DD-PBE0 on HSE06 geometries run on 4H-SiC in P63mc, Nb on Si's site, 4H polytype, charge -1, spin 1, on the quasi-cubic site of Si, about C3v symmetry, nucleus: C with 3 Si at 1.83 to 1.84 Å and 1 Nb at 2.08 Å, 2.08 Å from the atom with the most spin, mean of 3 alike finished: isotropic ¹³C hyperfine coupling a = -6.73 MHz, axial ¹³C hyperfine coupling b (A∥ = a + 2b) = 1.18 MHz, net spin on the atom (in its Voronoi cell) = 0.054 electrons